Simulation summary

Q: What does transition-state theory with Eckart tunneling on ωB97M-V//ωB97X-D3(BJ) give for the metathesis reaction WO2Cl2 + GeH4 → WH(O)2Cl + GeH3Cl in the gas phase (remark: not checked against measurements)?
A: The log10(k_∞/k_coll) at 100 °C is -20.7, the log10(k_∞/k_coll) at 200 °C is -17.2, the log10(k_∞/k_coll) at 300 °C is -14.9 and the log10(k_∞/k_coll) at 400 °C is -13.2.

Task: estimate the r2SCAN+rVV10 result for the reaction H(surface) + HF(g) → F(surface) + H2(g) on Ge(100) 2×1 with both atoms of every dimer bearing one H, and F in place of 0.8 H per nm² (1.28 nm² supercell) (remark: this method missed its lab check on metals).
Answer: mean energy change of the reaction on going from zero to this coverage -0.39 eV

Q: What does DFT-r2SCAN give for an O atom (neighbours Ga at 1.86 Å (which has 4 O), Ga at 1.91 Å (4 O), Ga at 2.06 Å (5 O); 1.6 Å from the defect) at an O vacancy (charge +2; the missing O was bonded to 2 Ga and 1 Zn; nearest metals Ga at 2.0 Å, Ga at 2.1 Å, Zn at 2.5 Å, Ga at 3.6 Å and Zn at 3.7 Å) in amorphous gallium-zinc oxide (5:1 Ga:Zn) (remark: such values missed their lab check; a learned potential made the glass)?
A: The C_Q(¹⁷O) is 6.00 MHz and the η_Q is 0.27.

Task: estimate the r2SCAN+rVV10//rev-vdW-DF2 result for an adlayer of NiCp on Al-terminated NiAl(100) (1.49 nm² cell) (remark: not checked against measurements).
Answer: mean formation energy per adsorbate at 4.7 per nm², against Ni(s), CH4(g) and H2(g) 5.36 eV